DFT results

Formula & Space group & Functional & Result \\
\hline
SrCa3(CO3)4 & R32, No. 155 & r²SCAN & avg. Bader charge (Sr) 1.70 e; avg. Bader charge (Ca) 1.67 e; avg. Bader charge (C) 2.38 e; avg. Bader charge (O) -1.35 e \\
Sr4TlSn3 & Pmm2 & r²SCAN & avg. Bader charge (Sr) 1.35 e; avg. Bader charge (Tl) -1.30 e; avg. Bader charge (Sn) -1.36 e \\
IrInSn & F-43m, No. 216 & r²SCAN & avg. Bader charge (Ir) -1.39 e; avg. Bader charge (In) 0.73 e; avg. Bader charge (Sn) 0.66 e \\
Ag(O2)2F & C2/m, No. 12 & r2SCAN+rVV10 & avg. Bader charge (Ag) 0.84 e; avg. Bader charge (O) -0.04 e; avg. Bader charge (F) -0.70 e \\
NaTlFeCl5 & C2/c, No. 15 & r2SCAN+U+rVV10 & avg. Bader charge (Na) 0.88 e; avg. Bader charge (Tl) 0.78 e; avg. Bader charge (Fe) 1.62 e; avg. Bader charge (Cl) -0.66 e \\
Bi2Te3 & C2/m & r2SCAN+rVV10 & avg. Bader charge (Bi) 0.74 e; avg. Bader charge (Te) -0.49 e \\
Sc3Au & Immm, No. 71 & r²SCAN & avg. Bader charge (Au) -2.58 e \\
BaPdIn2Ge & I4mm, No. 107 & r²SCAN & avg. Bader charge (Ba) 1.26 e; avg. Bader charge (Pd) -0.89 e; avg. Bader charge (In) 0.19 e; avg. Bader charge (Ge) -0.75 e \\
InTa2S6 & P-3m1, No. 164 & r²SCAN & avg. Bader charge (In) 1.34 e; avg. Bader charge (Ta) 2.18 e; avg. Bader charge (S) -0.95 e \\
Ta4GeB3 & P63/mmc & r²SCAN & avg. Bader charge (Ta) 1.45 e; avg. Bader charge (Ge) -0.88 e; avg. Bader charge (B) -1.63 e \\
Ta4Nb3Pt & P4/mmm, No. 123 & r²SCAN & avg. Bader charge (Ta) 0.31 e; avg. Bader charge (Nb) 0.17 e; avg. Bader charge (Pt) -1.74 e \\
MgFeNpO6 & P-31c, No. 163 & r2SCAN+U & avg. Bader charge (Mg) 1.76 e; avg. Bader charge (Fe) 2.00 e; avg. Bader charge (Np) 2.92 e; avg. Bader charge (O) -1.11 e \\